DFT results

| Crystal | Symmetry | System | Theory | Result |
|---|---|---|---|---|
| Lu$_3$RhPd$_2$Ga$_3$ | P$\bar{6}$2m | - | DFT-r2SCAN | net moment 0.00 μB per atom |
| MnFe3Ge2 | P-3m1 | - | r²SCAN+rVV10 | largest atomic moment 3.08 μB; magnetisation 1.44 T; size of the spin polarisation at Fermi level 37 %; lead of parallel spins over the best other order 15 meV per magnetic atom |
| MnSi(BO3)2 | R-3 | start: r²SCAN | spin-polarised G0W0@r²SCAN (with PBEsol+U's spin-orbit coupling added) | band gap by G0W0 from r2SCAN with spin-orbit coupling 7.52 eV; splitting of the conduction edge between the spins by G0W0 from r2SCAN with spin-orbit coupling 0.00 eV; margin from the conduction edge up to the lowest empty d level by G0W0 from r2SCAN with spin-orbit coupling 0.19 eV |
| NaLiGeO3 | C2/m | - | DFT-HSE06 | volume 9.4 Å³ per atom |
| NpNi$_5$ | P6/mmm | - | DFT-r2SCAN | energy of formation -0.22 eV per atom |
| Ti$_3$Pt$_3$Sn$_2$Si | P3m1 | - | DFT-r2SCAN | energy of formation -0.95 eV per atom |
| Ti$_4$PtBi$_2$ | I4/mcm | - | DFT-r2SCAN | net moment 0.57 μB per atom |
| MgTi$_4$MnBi$_2$ | I4/mcm | - | DFT-r2SCAN | energy of formation -0.12 eV per atom |
| Ga$_6$Te$_7$I$_4$ | Imm2 | - | DFT-r2SCAN | density 3.86 g/cm³; energy above competing phases 23 meV/atom; cohesive energy 2.69 eV/atom |
| NaVO$_2$ | R$\bar{3}$m | - | r²SCAN+U | volume 10.4 Å³ per atom |
| beta-Hg(IO$_3$)$_2$ | - | - | DFT-HSE06 | computed least direct gap 4.28 eV |
| PbLuO$_2$F | Pnma | gap: HSE06, wavelength: 589, thickness: 500 | HSE06, changed by as much as spin-orbit coupling changes PBE's | computed band gap with spin-orbit coupling 3.64 eV |
| Li$_3$ScO$_3$ | Cm | - | DFT-r2SCAN | net moment 0.00 μB per atom |
| KCrIr$_3$P$_4$ | P2 | - | DFT-r2SCAN | energy of formation -0.53 eV per atom |
| CrMoCl$_6$ | R3 | - | r²SCAN+rVV10 | energy of formation -1.42 eV per atom |
| RhPS | Pca2$_1$ | - | DFT-HSE06 | computed least direct gap 2.52 eV |